Compound & Case & Method & Remark & n-type Schottky barrier with polarisation pointing away from the interface [eV] & n-type SBH (polarization into the interface) [eV] & Hole barrier height for polarization directed away from the interface [eV] & p-type Schottky barrier with polarisation pointing towards the interface [eV] \\
\hline
orthorhombic (Pca2_1) Hf$_{0.5}$Zr$_{0.5}$O$_2$(001) ferroelectric capacitor with Ti-terminated TiN(111) electrodes at zero bias & 8 cation planes (ordered alloy), rock-salt TiN under strain to fit the film, abrupt single-domain interfaces, polarization taken relative to cubic fluorite, Pt for the metal of the electrode's first plane at the top interface, polarized toward the top interface & TASK on r²SCAN+rVV10 geometries & the same calculation in HSE06 missed its lab check; an electrode reconstructed & 1.41 & 3.30 & 3.97 & 2.08 \\
MFM capacitor at 0 V (ferroelectric: tetragonal P4mm BaTiO$_3$ (001), both electrodes: Pt (001)) & 17 cation planes thick, ending in TiO2, fcc Pt strained to fit the film, abrupt single-domain model, with Al in place of all the outermost cations at its top interface, polarized toward the top interface, reached by spontaneous reversal from the opposite polarity & TASK on r²SCAN+rVV10 geometries & the same calculation in HSE06 missed its lab check; carriers spilled into the film in r2SCAN+rVV10, so barriers and fields reflect a pinned band edge, not the interface & 0.46 & -0.15 & 2.15 & 2.76 \\